Calculated properties

monoclinic AlScN$_2$ (No. 12) (-3% strain along [001], no Poisson relaxation) was studied in DFT-PBEsol, where its calculated band gap equals 0.5 eV. orthorhombic PtZrGe$_2$ (No. 31) ((010) biaxial strain, ε$_∥$ = +3.6%, ε$_⊥$ = 0) was studied in DFT-PBEsol, where its density of states within about 0.2 eV of the Fermi level equals 0.433 states/eV per atom, its energy relative to the unstrained cell equals 39.75 meV/atom and its mean in-plane stress, positive in tension equals 9.566 GPa. trigonal GdLaO$_3$ (No. 156) was studied in DFT-PBE, where its magnetic moment equals 1.4 μB/atom. zinc-blende GaAs (F-43m) (-1.5% biaxial strain in the (110) plane) was studied in DFT (LDA), where its lowest optical phonon at the zone centre (negative if imaginary) equals 276.2 cm⁻¹. cubic PtHfSi (No. 216) (biaxial ε$_∥$ = -1%, (110) plane) was studied in GW (G0W0@PBE), where its calculated band gap equals 1.6 eV. Within DFT-PBEsol, an isolated sheet of MnTe is found to have a work function of 4.2 eV. Within r2SCAN+rVV10, hexagonal Cu$_6$PtIr (No. 187) is found to have a calculated band gap of 0.0 eV. trigonal Al$_3$PAs$_2$ (No. 156) (biaxial ε$_∥$ = +1%, (0001) plane) was studied in SevenNet-l3i5 (machine-learned potential), where its energy relative to the unstrained cell equals 2.116 meV/atom and its mean in-plane stress, positive in tension equals 1.485 GPa.